DFT results

PBEsol predicts that GePt$_{2}$ in No. 194 (at 15 GPa) has a density of states within about 0.2 eV of the Fermi level of 0.623 states/eV per atom.
PBEsol gives Pd$_{4}$Se in No. 114 (+1% (001) biaxial strain) a density of states within about 0.2 eV of the Fermi level of 0.472 states/eV per atom, an energy relative to the unstrained cell of 1.319 meV/atom and a mean in-plane stress, positive in tension of 1.536 GPa.
r²SCAN predicts that SrMoO$_{3}$ (strontium molybdenum trioxide) in No. 221 (at 20 GPa) has a density of states within about 0.2 eV of the Fermi level of 0.317 states/eV per atom.
PBEsol gives MoS$_{4}$V in No. 187 (+0.5% (0001) biaxial strain) a density of states within about 0.2 eV of the Fermi level of 0.367 states/eV per atom, a spin polarisation near the Fermi level of -31.06 % and a largest spin moment on one atom of 0.704 μB.
PBEsol predicts that Al$_{3}$Cu$_{2}$Pt in No. 123 (lattice parameters set to NiCu$_{2}$Al$_{3}$ values) has a density of states within about 0.2 eV of the Fermi level of 0.249 states/eV per atom, a Drude plasma energy (mean over directions) of 6.023 eV, a Drude plasma energy (in the basal plane) of 6.334 eV, a Drude plasma energy (along c) of 5.348 eV, a resistivity times mean free path, ρλ (mean over directions) of 12.58 10⁻¹⁶ Ω m² and a resistivity times mean free path, ρλ (in the basal plane) of 11.36 10⁻¹⁶ Ω m².
AM05 gives Al$_{4}$CuNi$_{3}$ in No. 123 a density of states within about 0.2 eV of the Fermi level of 0.313 states/eV per atom.
WC predicts that purple plague (AuAl2) in Fm-3m has a density of states within about 0.2 eV of the Fermi level of 0.307 states/eV per atom and a mean Fermi velocity of 10.94 10⁵ m/s.
LDA predicts that CuPd2AuSn2 in P-3m1 has a density of states within about 0.2 eV of the Fermi level of 0.297 states/eV per atom.
LDA predicts that BiK$_{2}$O$_{6}$Ta in No. 6 (lattice parameters set to K$_{2}$TaNbO$_{6}$ values) (remark: doubtful) has a density of states within about 0.2 eV of the Fermi level of 0.083 states/eV per atom.
AM05 predicts that Co$_{6}$TaW in No. 187 (+0.75% (11$\bar{2}$0) biaxial strain) has a density of states within about 0.2 eV of the Fermi level of 0.994 states/eV per atom.
revPBE gives ordered Ta$_{0.25}$Nb$_{0.75}$C in No. 44 a density of states within about 0.2 eV of the Fermi level of 0.854 states/eV per atom.
GFN1-xTB (tight binding) predicts that ordered Si$_{0.125}$Ge$_{0.875}$ in No. 8 (+1% (010) biaxial strain) has a density of states within about 0.2 eV of the Fermi level of 0.042 states/eV per atom, an energy relative to the unstrained cell of 1.988 meV/atom and a mean in-plane stress, positive in tension of 1.313 GPa.
rev-vdW-DF2 predicts that CCaFeO$_{2}$ in No. 123 has a density of states within about 0.2 eV of the Fermi level of 0.394 states/eV per atom, a spin polarisation near the Fermi level of -8.10 % and a largest spin moment on one atom of 1.756 μB.
PBEsol predicts that AsBInSb in No. 25 (at 1.5 GPa) has a density of states within about 0.2 eV of the Fermi level of 0.394 states/eV per atom and a mean Fermi velocity of 6.987 10⁵ m/s.
LDA gives AgF$_{6}$Sn in No. 2 (remark: doubtful) a density of states within about 0.2 eV of the Fermi level of 0.994 states/eV per atom.
PBE gives HfTa3C4 in Pm-3m (on the lattice of Ta3NbC4) a density of states within about 0.2 eV of the Fermi level of 0.279 states/eV per atom.